Simulation summary

| Crystal | Space group | Case | experimental value | Theory | Remark | Result |
|---|---|---|---|---|---|---|
| cubic perovskite barium zirconium oxide | - | initial space group: Pm-3m | smallest direct gap 5.3 eV (cubic perovskite, Γ-Γ) | GW (G0W0@PBE) | - | computed smallest direct gap 4.852 eV |
| zinc-blende MgSe | F-43m | - | MgSe (cubic): density 4.2 g/cm³ | DFT (PBEsol) | - | density 3.279 g/cm³; mean distance to the nearest neighbour 2.571 Å; lattice constant a 5.937 Å; mean distance from the Mg site to its 4 nearest neighbours 2.571 Å |
| KVSO6 | No. 19 | +5.4% shear, axes [100] and [010] | - | DFT-LDA | - | hole mass (harmonic mean over directions) 5.075 m_e; energy relative to the unstrained cell 1.829 meV/atom; shear stress 0.825 GPa |
| trigonal elemental selenium | No. 154 | - | highest zone-centre phonon 237 cm⁻¹ (trigonal, A1 Raman) | PET-MAD-S 1.6+D3(BJ) (machine-learned potential) | doubtful: it relaxed to a cell whose proportions differ from the given one's by over 8%; without LO-TO splitting | highest zone-center phonon frequency 220 cm⁻¹ |